CF3 adsorbed on α-cristobalite SiO2(101) with 4.9 single silanols per nm², coverage 0.61 per nm², intact; rev-vdW-DF2//r²SCAN+rVV10 (remark: the same calculation in r2SCAN+rVV10 missed its lab check; at best metastable, as a reacted form is lower in r2SCAN+rVV10); adsorption energy (negative if bound): -0.19 eV
SiH3(NMe2) adsorbed on bare amorphous InGaZnO4, molecularly adsorbed at 0.86 per nm²; HSE06-D3//r²SCAN+rVV10 (remark: not checked against measurements; one small patch, and a learned potential made the glass; at best metastable, as a reacted form is lower in r2SCAN+rVV10); adsorption energy (negative if bound): -2.17 eV
RuCp2 adsorbed on hydroxylated bixbyite In2O3(111), with 3.4 bridging OH per nm², molecularly adsorbed at 0.56 per nm²; ωB97M-V//r²SCAN+rVV10 (remark: not checked against measurements); adsorption energy (negative if bound): -1.00 eV
HNEtMe adsorbed on bare Ru(0001), coverage 0.99 per nm², intact; vdW-DF2 (remark: the same calculation in r2SCAN+rVV10 missed its lab check); adsorption energy (negative if bound): -1.03 eV